Calculated properties

formula & symmetry & system & functional & remark & result & measured \\
\hline
NTiZr & No. 31 & - & LAK & - & calculated bandgap 0.0 eV & - \\
Ge$_6$SeTe$_5$ & No. 8 & (001) biaxial strain, ε = -1% & PET-OMat-S (machine-learned potential) & - & volume per atom 27 Å³/atom & - \\
sodium tantalum oxide (NaTaO$_3$) & No. 148 & - & DFT-PBEsol & - & mass density 6.542 g/cm3; nearest-neighbor distance averaged over all atoms 2.001 Å; cell length a 5.321 Å; cell length c 15.65 Å; average Ta-site bond length (6 nearest neighbors) 1.995 Å & NaTaO3 (Pnma): density = 7.127 g/cm³ (single crystal) \\
rock-salt CsBr & Fm-3m & at 3 GPa & DFT-PBEsol & - & volume per atom 40 Å³/atom & - \\
tungsten (W) & No. 225 & - & DFT (LDA) & - & N(E) within ~0.2 eV of E$_F$ 1.214 states/eV per atom; mean Fermi speed 5.243 10⁵ m/s & - \\
HfO$_6$Pb$_2$Ru & No. 107 & lattice fixed to that of Pb$_2$HfZrO$_6$ & DFT-PBEsol & - & N(E) within ~0.2 eV of E$_F$ 0.326 states/eV per atom; DOS spin polarization near E$_F$ -96.59 %; max. atomic spin moment m$_s$ 1.353 Bohr magnetons & - \\
O$_8$Si$_3$Zr & No. 5 & - & LAK & doubtful: it includes the strain energy of another functional's geometry & formation energy -3.1 eV per atom & - \\
HfO$_8$Ti$_3$ & No. 6 & - & DFT-PBEsol & - & volume per atom 17 Å³/atom & - \\